HCHO* dissociation into HCO* + H* on the Rh(111) surface at an acac coverage of 1.9 nm⁻² (1.57 nm² cell, acac: acetylacetonate) was studied in harmonic transition-state theory on rev-vdW-DF2 (remark: this method missed its lab check on clean surfaces' barriers), where its log10 of the forward rate constant in s⁻¹ at 200 °C equals 12.9, its log10 of the forward rate constant in s⁻¹ at 300 °C equals 13.0, its log10 of the forward rate constant in s⁻¹ at 400 °C equals 13.0 and its common logarithm of the rate constant of the back reaction in s⁻¹ per site, at 300 °C and unit coverages equals 8.5.

An arsenic-on-indium substitution (As_In) in zinc-blende indium(III) phosphide (net spin 1 μB at charge +1 and 0 μB at charge 0) was studied in HSE, where its (+1/0) CTL above the VBM equals 0.91 eV and its (+1/0) CTL below the CBM equals 0.44 eV.

Within r²SCAN, an O atom (bonded to 1 In, 1 Ga and 1 Zn; 2.70 Å from the defect) at an O vacancy holding one H (charge +1; as H on metal; the missing O was bonded to 2 In, 1 Ga and 1 Zn; nearest metals In at 2.0 Å, Zn at 2.1 Å, In at 2.4 Å, Ga at 3.0 Å and Ga at 3.3 Å) in In-Ga-Zn oxide (amorphous, 1:3:2 metal atomic ratio) (remark: such values missed their lab check; a learned potential made the glass) is found to have a ¹⁷O quadrupolar coupling constant C_Q of 4.61 MHz and an asymmetry η_Q of the quadrupole coupling tensor of 0.39.

A bromine-on-phosphorus substitution (Br_P) in zinc-blende gallium(III) phosphide [F-43m] was studied in HSE, where its shortest Br–Ga bond length, q = +2 equals 2.66 Å, its Br displacement from the ideal lattice site, charge state +2 equals 0.05 Å, its shortest Br–Ga bond length, q = +1 equals 2.65 Å, its Br displacement from the ideal lattice site, charge state +1 equals 0.08 Å, its shortest Br–Ga bond length, q = 0 equals 2.62 Å and its Br displacement from the ideal lattice site, charge state 0 equals 0.16 Å.

Within transition-state theory on r2SCAN+rVV10, the reaction Nb-O + H2S → Nb-SH + H-O of one molecule with one Nb-O bond in non-crystalline Nb2O5 (at one 2.01 Å bond picked as typical, with the attacked Nb bonded to 5 O, and the leaving O to 2 Nb at an angle of 141° to the bond) (remark: not checked against measurements; a learned potential made the glass; other bonds change too; the search is unsure in glasses with a metal; includes the molecule's move from another atom, where it may react more easily; the attacked bond doesn't fully break; no tunnelling or back reaction) is found to have a log10 of the reaction rate constant k in s⁻¹ at 400 °C, starting from the molecular precursor state beside the bond of 5.6 and a log10 of the reaction rate constant k in s⁻¹ at 900 °C, starting from the molecular precursor state beside the bond of 8.7.

A defect pair of a zirconium-on-lanthanum substitution and hydrogen at an interstitial site (Zr_La–H_i) in hexagonal lanthanum(III) oxide [P-3m1] (in its lowest form at each charge) was studied in HSE (remark: not checked against measurements), where its CTL (+2/0) referenced to the valence band edge, cell volume changed hydrostatically by -1.5% equals 3.354 eV, its CTL (+2/0) referenced to the valence band edge, cell volume changed hydrostatically by +1.5% equals 3.358 eV, its CTL (+2/0) referenced to the valence band edge, -2% in-plane biaxial strain on (001) equals 3.298 eV, its CTL (+2/0) referenced to the valence band edge, +2% in-plane biaxial strain on (001) equals 3.293 eV, its defect level E(+2/0) − E_v in the most stable orientation, uniaxially stressed along [100] to -1% strain equals 3.324 eV and its defect level E(+2/0) − E_v in the most stable orientation, uniaxially stressed along [100] to +1% strain equals 3.349 eV.

an intermediate of the gas-phase silylation Ir(acac)(cod) + SiH2Cl2 → Ir(SiHCl2)(cod) + Hacac (singlet, whose only reacting bonds are the old Ir-O and the new Ir-Si; Hacac: acetylacetone (enol), acac: acetylacetonate, cod: 1,5-cyclooctadiene) was studied in ωB97M-V//ωB97X-D3(BJ) (remark: not checked against measurements), where its enthalpy at 298 K with respect to the infinitely separated reactants equals -81.1 kJ/mol.

CO2 adsorbed on the hydroxylated bixbyite In2O3 (111) surface (3.4 bridging OH nm⁻²) (coverage 0.56 per nm², intact) was studied in ωB97M-V//r2SCAN+rVV10 (remark: not checked against measurements; a bond of the surface opens), where its energy of adsorption, negative when adsorption is favorable equals -1.01 eV.

Within LC-ωPBE-D3(BJ)/SMD//B3LYP-D4, Si–O bond cleavage in Si(OH)2F-OSi(OH)3 (a cluster model of SiO2) by HF2⁻ in aqueous solution (2 further explicit waters, etchant at 1 mol/L, associative path) (remark: this method missed its lab check) is found to have a reactant-complex free energy at 25 °C, referenced to the free reactants of -9.1 kJ/mol, a relative Gibbs energy of TS1 (Si-F formation, 25 °C, separated reactants taken as zero) of 21.3 kJ/mol, a G(adduct intermediate) − G(separated reactants) at 25 °C of 6.3 kJ/mol, a ΔG_TS2 (Si-O breaking + H transfer, T = 25 °C, relative to the free reactants) of 33.5 kJ/mol and a ΔG(separated reactants → product complex) at 25 °C of -7.3 kJ/mol.

The reaction O-Cu(dmap)* + N2H4 → O-Cu(NHNH2)* + Hdmap (co-reactant's ligand exchange; following O-H* + Cu(dmap)2 → O-Cu(dmap)* + Hdmap; the grafted Cu is bonded to one O and one OH of the surface; dmap = 1-dimethylamino-2-propoxo) on α-cristobalite SiO2(101) with 4.9 single silanols per nm² (1.63 nm² cell) was studied in RPBE//r2SCAN+rVV10 (remark: r2SCAN+rVV10 missed its lab check on barriers; a lower path may exist; the reference surface relaxed to a lower form), where its barrier height referenced to the adsorbed state equals 0.74 eV, its E_TS − E(separated reactants) equals 0.36 eV, its energy barrier of the reverse surface reaction, from adsorbed products equals 0.38 eV and its ΔE‡_overall, largest rise from any state to a subsequent one, desorption step included equals 0.74 eV.

Co substituting for Ru at the Σ9 (221)[1-10] symmetric tilt grain boundary in CsCl-type RuAl (1.25 solute atoms per nm²) was studied in LDA + Landauer transport (remark: the same calculation in r2SCAN missed its lab check on pure metals' clean boundaries; what a magnetic solute adds depends strongly on the functional; may not be converged), where its impurity-induced excess boundary resistance (resistance × area) equals 0.098 fΩ m², its specific resistance equals 0.914 fΩ m², its electron reflection coefficient R (mean) equals 55.8 % and its Landauer G/A equals 0.6101 ×10¹⁵ S/m².

adsorbed SiH3N(CH3)2 on the Si-terminated tetragonal-phase WSi2(112) slab with a preadsorbed N(CH3)2 coverage of 4.0 nm⁻² (1.24 nm² cell) was studied in optB88-vdW//rev-vdW-DF2 (remark: the same calculation in rev-vdW-DF2 missed its lab check on clean surfaces; it binds differently on the clean surface), where its change in adsorption energy relative to the clean surface (positive = weaker binding) equals 0.81 eV.

Within DD-RSH-CAM, a gold-on-lead substitution (Au_Pb) in galena (lead sulphide) (remark: this method missed its lab check) is found to have a max. stable charge state q of 0.00 e and a lowest stable net charge of -1 e.

Within DD-PBE0 on HSE06 geometries, B on Si's site next to Be on Si's site in 4H-SiC [P63mc] (4H polytype, charge 0, spin 1/2, on the hexagonal site of Si and the hexagonal site of Si, about C1 symmetry, nucleus: C with 4 Si at 1.89 to 1.93 Å, 3.06 Å from the atom with the most spin) (remark: the cell is far too small for this state) is found to have a ¹³C Fermi contact term a of 2.54 MHz, a dipolar part of the ¹³C hyperfine interaction, (A∥ − A_iso)/2 of 3.27 MHz and a Voronoi spin population of the atom of 0.029 electrons.

Within r2SCAN+rVV10, a shorted capacitor of wurtzite ZnO (0001) between C-ended TaC(111) electrodes (8 cation planes thick, rock-salt TaC strained to fit the film, abrupt single-domain model, planes counted from the interface that the polarization points away from) (remark: not checked against measurements) is found to have a DOS at the Fermi level in cation layer 1 of 0.044 per eV per cation, a DOS at the Fermi level in cation layer 2 of 0.040 per eV per cation, a DOS at the Fermi level in cation layer 3 of 0.022 per eV per cation, a DOS at the Fermi level in cation layer 4 of 0.0095 per eV per cation, a DOS at the Fermi level in cation layer 5 of 0.0033 per eV per cation and a DOS at the Fermi level in cation layer 6 of 0.0011 per eV per cation.

One impact of a neutral 15 eV Ar atom on Cu(111) surface, bare before 9.1 Cl per nm² were added (incident along the normal, aimed at a point 0.1 Å from the middle of the widest gap between the top atoms, on a line that passes 0.09 Å from Cu 0.5 Å below the top and 1.39 Å from Cu 2.5 Å below the top, slab at 0 K) was studied in r2SCAN molecular dynamics (remark: not checked against measurements; the adsorbed layer starts crowded, so much of this may come from its strain's release; one trajectory, not a mean), where its number of unhealed bond breaks in the slab equals 0.00.